Calculated properties

Calculations on Nb4PtC2 (Cmcm) with r²SCAN yield an interband part of Im ε(ω) at a photon energy of 3 eV of 15 and an interband part of Im ε(ω) at a photon energy of 5 eV of 13. Calculations on MgAl2 (Fd-3m) with r²SCAN yield an interband part of Im ε(ω) at a photon energy of 3 eV of 7.1 and an interband part of Im ε(ω) at a photon energy of 5 eV of 1.8. Calculations on MgGa2Al2 (I4/mmm) with r²SCAN yield an interband part of Im ε(ω) at a photon energy of 0.5 eV of 26, an interband part of Im ε(ω) at a photon energy of 0.75 eV of 28, an interband part of Im ε(ω) at a photon energy of 1 eV of 20, an interband part of Im ε(ω) at a photon energy of 1.25 eV of 8.3, an interband part of Im ε(ω) at a photon energy of 1.5 eV of 8.0 and an interband part of Im ε(ω) at a photon energy of 2 eV of 29. Calculations on AgZn3Ga (Cmcm) with r²SCAN yield an interband part of Im ε(ω) at a photon energy of 0.5 eV of 61, an interband part of Im ε(ω) at a photon energy of 0.75 eV of 53, an interband part of Im ε(ω) at a photon energy of 1 eV of 45, an interband part of Im ε(ω) at a photon energy of 1.25 eV of 46, an interband part of Im ε(ω) at a photon energy of 1.5 eV of 42 and an interband part of Im ε(ω) at a photon energy of 2 eV of 37. With r²SCAN, we obtain for BaCu2GaSn (P4/nmm) an interband part of Im ε(ω) at a photon energy of 3 eV of 8.2 and an interband part of Im ε(ω) at a photon energy of 5 eV of 5.4. With r²SCAN, we obtain for NbCoNiB2 (I-4m2) an interband part of Im ε(ω) at a photon energy of 0.5 eV of 40, an interband part of Im ε(ω) at a photon energy of 0.75 eV of 44, an interband part of Im ε(ω) at a photon energy of 1 eV of 34, an interband part of Im ε(ω) at a photon energy of 1.25 eV of 26, an interband part of Im ε(ω) at a photon energy of 1.5 eV of 29 and an interband part of Im ε(ω) at a photon energy of 2 eV of 23. With r²SCAN, we obtain for Zr2Fe3Cu (P63/mmc) an interband part of Im ε(ω) at a photon energy of 0.5 eV of 80, an interband part of Im ε(ω) at a photon energy of 0.75 eV of 59, an interband part of Im ε(ω) at a photon energy of 1 eV of 61, an interband part of Im ε(ω) at a photon energy of 1.25 eV of 49, an interband part of Im ε(ω) at a photon energy of 1.5 eV of 39 and an interband part of Im ε(ω) at a photon energy of 2 eV of 25. Calculations on Pd8InSi2 (C2/m) with r²SCAN yield an interband part of Im ε(ω) at a photon energy of 3 eV of 9.6 and an interband part of Im ε(ω) at a photon energy of 5 eV of 5.7.